1. a-InGaZnO4 (cooling rate 270 K/ps), O atom (bonded to 1 In, 1 Ga and 2 Zn; 3.67 Å from the defect) at interstitial H (charge +1; as a hydroxyl; nearest metals Zn at 2.4 Å, In at 2.6 Å, Ga at 2.6 Å, In at 2.8 Å and In at 2.9 Å): r²SCAN (remark: not checked against measurements; a learned potential made the glass; without the cell's charged background, about 0.2 eV higher per unit of positive charge; with the core hole its sign may differ) initial-state O 1s core-level shift (CLS) from the mean O binding energy in the defect-free film 0.26 eV, initial-state O 1s core-level binding energy shift relative to the same atom in the defect-free structure -0.01 eV